Calculated properties

Compound & Symmetry & System & Theory & Remark & Result \\
\hline
cubic ZnCoRhTa & F-43m, No. 216 & - & HSE & doubtful: it includes the strain energy of another functional's geometry & formation energy -0.51 eV per atom \\
orthorhombic PtNi$_{3}$V$_{2}$Si$_{6}$ & Fmm2, No. 42 & - & GGA-PBEsol & - & formation energy -0.40 eV per atom \\
V4ZnAlC2 & P-6m2 & (11-20) surface, 7.2 Å film & LDA & - & calculated band gap 0.00 eV \\
ZrCo2P2 & P-3m1 & (11-20) surface, 3.6 Å film & GGA-PBEsol & - & work function 4.46 eV \\
monoclinic BiPbO$_{2}$F & P2$_{1}$/m, No. 11 & neutral O vacancy defect (Vac$_{O}$) (next to 1 Bi and 3 Pb), cell size N$_{atoms}$ = 30 & M05-2X & - & calculated gap between filled and empty levels 3.084 eV \\
La3O8 & P-31m & - & vdW-DF-cx+U+SOC & - & density of states within about 0.4 eV of the Fermi level 1.613 states/eV per atom \\
ZnBi2F12 & - & neutral Bi vacancy in a sheet, 30-atom cell & BEEF-vdW & doubtful & ionization potential 10.06 eV \\
trigonal Ta$_{2}$ZrSiC$_{4}$ & P3m1, No. 156 & - & GGA-PBEsol & - & volume 13.4 Å³ per atom \\
trigonal TiHfSi & P31m, No. 157 & vanadium at the Ti position, 1/9 substitution & HISS & - & density of states within about 0.4 eV of the Fermi level 0.341 states/eV per atom \\
manganese(II) nitride (Mn$_{3}$N$_{2}$) & - & (101)-oriented slab, around 11 angstroms thick, outermost manganese swapped out for cadmium & vdW-DF-C09 & - & net magnetic moment 1.03 μB per atom \\
MnNiCu2 & I4/mmm & (100) surface, 3.5 Å film & r²SCAN & - & net magnetic moment 1.22 μB per atom \\
trigonal SnSi$_{7}$Ge$_{8}$ & P3m1, No. 156 & - & GGA-PBEsol & - & bulk modulus 76 GPa \\